Task: estimate the r2SCAN+rVV10 result for Fe$_7$Ge (iron germanide) (space group C2/m, no. 12).
Answer: formation energy -0.07 eV/atom

Task: estimate the r2SCAN result for Y$_5$Si$_2$ (yttrium silicide) (space group C2/m, no. 12) (non-spin-polarized).
Answer: formation energy -0.54 eV/atom

Q: What does r2SCAN+rVV10 give for the Pd-Hg-Pb compound Pd$_2$HgPb (space group Fm-3m, no. 225)?
A: The bulk modulus K is 120 GPa.

Task: estimate the r2SCAN result for the Mn-Pd-Sn compound Mn$_3$Pd$_4$Sn (space group Im-3m, no. 229).
Answer: formation energy -0.49 eV/atom

Q: What does r2SCAN+U give for CrBF$_6$ (space group P-1, no. 2)?
A: The total magnetic moment per atom is 0.00 Bohr magnetons per atom.

Task: estimate the r2SCAN result for Sc$_2$MnB$_2$ (scandium manganese boride) (space group P4/mbm, no. 127).
Answer: max. atomic moment 3.48 μB, magnetic polarization J 0.00 T, abs(P(E$_F$)) 0.00 % and ferromagnetic stabilization energy relative to the lowest competing magnetic order -50 meV per magnetic atom

Task: estimate the r2SCAN+rVV10 result for ZnSn2SiO5 (space group P21).
Answer: calculated band-gap energy 2.14 eV

Task: estimate the r2SCAN+DMFT at 600 K with U = 8 eV and a fixed double counting, paramagnetic result for VSi$_3$C$_4$ (space group P-43m, no. 215) (u: 8.0, double counting: fixed, bands: r2scan, kelvin: 600).
Answer: paramagnetic DMFT band gap 0.0 eV, maximum persistent local moment μ$_{loc}$ (one Cartesian component, paramagnetic DMFT) 0.85 μB and largest single-axis instantaneous local moment from dynamical mean-field theory 1.83 μB

Q: What does r2SCAN give for Fe$_3$GaSb$_2$ (iron gallium antimonide) (space group P6/mmm, no. 191)?
A: The density is 7.53 g/cm^3, the decomposition energy ΔE$_d$ (compound minus competing phases) is 196 meV atom⁻¹, the E$_{coh}$ is 3.54 eV/atom and the DOS(E$_F$) is 0.45 per eV per atom.

Task: estimate the r2SCAN+rVV10 result for Y2RuO5(O2) (space group P-1).
Answer: average volume per atom 12.3 A^3/atom

Task: estimate the r2SCAN result for the Hf-V-Ni compound Hf$_2$V$_5$Ni$_3$ (space group Pmma, no. 51).
Answer: average volume per atom 14.1 A^3/atom

Q: What does r2SCAN give for the Co-Ga compound Co$_4$Ga (space group I4/m, no. 87)?
A: The formation energy is -0.03 eV/atom.